Simulation summary

HSE06 (partly with r2SCAN force constants) + T-matrix and Boltzmann transport predicts that In-site Fe (Fe_{In}) in ZB indium phosphide (neutral defect with 5 unpaired electrons) (remark: the same calculation in r2SCAN missed its lab check; leaves out scattering by the defect's spin or reorientation) has a critical defect density n_c for a 10% loss of lattice thermal conductivity (LTC) at 300 K of 1.1e+19 cm⁻³ and a critical defect density n_c for a 50% loss of lattice thermal conductivity (LTC) at 300 K of 1.4e+20 cm⁻³. HSE06-D3(BJ)//r2SCAN+rVV10 predicts that the etch step (*O)2SiF2 + HF(g) + MeOH(g) → (*O)SiF3 + *OH + CH3OH(g) (HF breaking the Si-O back bond, with MeOH as the proton's relay; once the site has reacted with 1 HF) on amorphous SiO2 with 4.1 OH per nm² (at the Si that starts bonded to F at 1.57, F at 1.58, O at 1.60 and O at 1.61 Å, whose 1.61 Å bond breaks, 1.45 nm² cell) (remark: r2SCAN+rVV10 missed its lab check on barriers; a higher saddle may lie on the way; one patch of a glass that a learned potential made; one site of one small amorphous model; the surface is metastable, as it has a lower form) has a reaction barrier measured from the adsorbed initial state of 0.61 eV, a transition state energy E_TS referenced to the free reactants of -0.93 eV, a reverse activation energy from an intermediate of 0.24 eV and a ΔE_overall (maximum of later-state minus earlier-state energy, incl. desorption) of 0.98 eV. ωB97X-D3(BJ) gives the reactant complex of the gas-phase ligand exchange TaI5 + AlCl3 → TaClI4 + AlCl2I (singlet) an aluminum–iodine distance for the bond that the reaction forms of 2.67 Å and a Mayer bond order of the Al–I bond formed in the reaction of 0.61. r2SCAN+rVV10 predicts that layered hexagonal (held flat) AlN with Lu on 41.7% of the cation sites (stress-free, one quasi-random Al28Lu20N48 cell) (remark: not checked against measurements) has a lattice parameter a of 3.545 Å and a c-axis lattice parameter of 4.485 Å. RPBE//rev-vdW-DF2 gives the elementary step *Al(CH₃CH(CH₂)CH₃) + *H → *Al + *CH₃CH(CH₃)CH₃ on the Al/Rh termination of RhAl(110) (remark: this method puts whole depositions too far uphill) a reaction energy for separately adsorbed reactants and products of 0.67 eV. r²SCAN predicts that oxygen-vacancy–nitrogen complex near the interface of an amorphous Al₂O₃ film on amorphous InGaZnO₄ (within non-crystalline InGaZnO₄, 1.5 Å from interface no. 1) (remark: one site in one model; a nearby site is lower; a lower state of another sort isn't counted; a lower structure may be missing; includes a wider rearrangement of the stack; not checked against measurements) has a N binding energy with E_F at the conduction band edge of a-InGaZnO₄ (free-atom reference, positive = bound) of 4.11 eV. r2SCAN+rVV10 gives layer-ordered wurtzite AlN with Sc on 50% of cation sites, all in every second (0001) cation layer (fully relaxed Al₂₄Sc₂₄N₄₈ supercell) a mean Z* of Sc normal to the c axis of 3.22 e, a mean c-axis Born effective charge of Sc of 3.08 e, a mean Z* of Al normal to the c axis of 2.61 e, a mean c-axis Born effective charge of Al of 2.79 e, a mean Z* of N normal to the c axis of -2.91 e and a mean c-axis Born effective charge of N of -2.94 e. ωB97M-V/C-PCM//B3LYP-D4 gives the aqueous cleavage of the Si-O bond of Si(OH)2-O in the ring Si(OH)2O(Si(OH)2O)3 (a cluster model of SiO2) by HF2⁻ (3 further explicit waters, etchant at 1 mol/L, an alternative to the lowest path found, associative path) (remark: this method missed its lab check) a Gibbs free energy barrier at 25 °C (largest rise from the reactants or any preceding minimum) of 53.6 kJ mol⁻¹. ωB97M-V//ωB97X-D3(BJ) predicts that the gas-phase dissociative ionization e⁻ + Hguan → CH3CHNHC(N(CH3)2)NCH(CH3)2⁺ + CH3 + 2 e⁻ (parent molecule: N,N'-diisopropyl-N'',N''-dimethylguanidine) has a 0 K thermochemical limit for the reaction of 8.96 eV. optB88-vdW//rev-vdW-DF2 predicts that SiCl2I2 adsorbed on Mo/Si-terminated tetragonal MoSi2(110) (remark: the same calculation in rev-vdW-DF2 missed its lab check) has an E_ad (negative = bound) of -2.79 eV and an energy of formation from HCl(g), SiH₄(g), HI(g) and H₂(g) of -5.74 eV. PBEsol + transition-state theory with r2SCAN vibrations gives iridium in Fm3̄m (remark: the same calculation in r2SCAN missed its lab check on diffusion in compounds, but not in pure metals) a diffusion activation energy Q of Ir for net transport, not tracer diffusion, at 300 °C of 4.69 eV, a log₁₀(D / cm² s⁻¹) for net Ir transport at 100 °C (non-tracer) of -62.3, a log₁₀(D / cm² s⁻¹) for net Ir transport at 300 °C (non-tracer) of -40.2 and a log₁₀(D / cm² s⁻¹) for net Ir transport at 400 °C (non-tracer) of -34.1. r2SCAN+rVV10 gives tetragonal P42/nmc HfO₂ with In and Ta substituting 3.12% and 3.12% of the cations, respectively (fully relaxed, single Hf₃₀InTaO₆₄ SQS) a mean Bader net atomic charge on indium of 2.03 e, a mean Bader net atomic charge on hafnium of 2.74 e, a mean Bader net atomic charge on tantalum of 3.03 e and a mean Bader net atomic charge on oxygen of -1.36 e. r2SCAN+rVV10 gives hexafluoroacetylacetone (enol) adsorbed on Si(111), with one H on each top Si atom (molecular adsorbate, areal density 0.87 nm⁻²) (remark: not checked against measurements; at best metastable, as a reacted form is lower in r2SCAN+rVV10) an energy of adsorption, negative when adsorption is favorable of -0.38 eV. G0W0@r2SCAN + r2SCAN relaxation energies predicts that a Cr interstitial defect (Crᵢ) in diamond (carbon) (remark: a lower state may be missing; less sure for a partly filled d or f shell; an unsure finite-size correction; the host's gap may be too narrow; not converged with the cell's size; not checked against measurements) has a trap level E_t − E_v (+/2+) of 0.71 eV. rev-vdW-DF2 predicts that Al(Me-amd)(CH₃)₂(ads) → Al(CH₃)₂(ads) + Me-amd(ads) on IrAl(110) (Al/Ir-terminated) (Me-amd: N,N'-dimethylacetamidinate) (remark: this method puts whole depositions too far uphill) has a reaction energy for separately adsorbed reactants and products of -0.05 eV. r²SCAN predicts that a defect pair of Si-site B and N-site O (B_{Si}–O_{N}) in β-silicon nitride in P6₃/m (q = 0, N site (3 × Si, 1.73 Å)) (remark: such values missed their lab check; the frozen core may make Si's shifts 10 to 20% too large) has an initial-state shift in Si 2p core-electron binding energy (ΔCEBE) from its perfect-crystal value, for a single atom 2.4 Å from the defect center of 0.18 eV, an initial-state shift in Si 2p core-electron binding energy (ΔCEBE) from its perfect-crystal value, for a single atom 2.5 Å from the defect center of 0.19 eV, an initial-state shift in Si 2p core-electron binding energy (ΔCEBE) from its perfect-crystal value, for a single atom 3.2 Å from the defect center of -0.03 eV and a mean initial-state Si 2p binding energy shift of 2 atoms at 3.5 Å from the defect centre, relative to the pristine crystal of -0.07 eV. harmonic transition-state theory on r2SCAN+rVV10//rev-vdW-DF2 predicts that the reaction SiH3N(C(CH3)(NCH3))(CH3)* → Me-amd* + SiH3* on Co/Si-terminated CoSi(100) (Me-amd: N,N'-dimethylacetamidinate) (remark: the same calculation in rev-vdW-DF2 missed its lab check on barriers; it probably has a faster way to split; only an estimate, as no saddle converged; the slab's lower magnetic state isn't used) has a log10 k_fwd (s⁻¹) at 200 °C of 11.3, a log10 k_fwd (s⁻¹) at 300 °C of 11.5, a log10 k_fwd (s⁻¹) at 400 °C of 11.7, a log10(k_rev/s⁻¹) at 300 °C, per site at unit coverages of 6.6 and a base-10 logarithm of the reactive sticking coefficient at 300 °C of 0.0. r²SCAN predicts that W at the [11̄00](112̄2) STGB in hcp Ru (tilt axis [11̄00], boundary plane (112̄2)) (one solute per 0.95 nm² of boundary area) (remark: not checked against measurements; the host has moments that may be an artifact) has a surface segregation energy from a substitutional site in bulk Ru, solute at its most stable site on either fracture surface (negative if bound) of -0.30 eV. ωB97M-V//ωB97X-D3(BJ) predicts that AlF(NH₂) → Al(NH₂) + F (gas phase) (remark: not checked against measurements) has a BDE(0 K) of 4.73 eV. DD-PBE0 gives one added water molecule (whole or as two hydroxyls) in amorphous InGaZnO4 (cooled at 270 K/ps) (at a site beside a void where it rests at charge 0 as two hydroxyls, with O bonded to Ga at 1.97 Å, In at 2.31 Å, In at 2.33 Å, and O bonded to Ga at 1.94 Å, In at 2.22 Å) (remark: a learned potential made the glass; not checked against measurements, and a related check on crystals missed; one site in one model) a dissociation energy ΔE_diss (intact molecule → two hydroxyls) of -0.47 eV. r²SCAN gives B1-phase Al₀.₇₅Sc₀.₂₅N with In occupying 16.7% of cation sites (fully relaxed, single Al₂₈Sc₁₂In₈N₄₈ SQS) (remark: the same calculation in r2SCAN+rVV10 missed its lab check) an energy above the wurtzite phase of 284.8 meV per formula unit. ωB97M-V/C-PCM//B3LYP-D4 gives Si(NH₂)₄ + H₃PO₄ → NH₃ + Si(NH₂)₃(OP(O)(OH)₂) in aqueous solution (in pure water, 1 M undissociated molecules, continuum solvation only) (remark: checked against only a few measurements) a reaction free energy at 25 °C of -76.3 kJ mol⁻¹. HISS gives an O vacancy with added F near the interface of amorphous Al2O3 on amorphous In3GaZn2O8 (6.7 Å into the amorphous In3GaZn2O8 from interface 2) (remark: one site in one model; the defect moves or rebonds away from this site; a lower structure may be missing; not checked against measurements) a reaction energy for defect passivation using F₂ molecules as source or sink of atoms, Fermi level at the middle of the amorphous In₃GaZn₂O₈ band gap (exothermic negative) of -1.48 eV and a passivation reaction energy at the midgap Fermi level of amorphous In₃GaZn₂O₈, HF consumed and 1/2 H₂ formed (negative if exothermic) of 1.56 eV. RPBE on r2SCAN+rVV10 geometries gives single Mg atom on freestanding pristine monolayer 1H-MoTe₂ (remark: not checked against measurements) an activation energy for penetration of the sheet from the site where it lands of 2.40 eV.